Computed values

Crystal; Space group; System; Theory; Result; lab value
GaNi2Co2Sb; P-6m2, hexagonal; -; MACE-MPA-0 (machine-learned potential); volume 13 Å³/atom; -
molybdenum diselenide; P-6m2, hexagonal; at 2 GPa; SOGGA11; electron effective mass 0.58 m_e; MoSe2 (P63/mmc): electron mass 0.8 m_e (monolayer)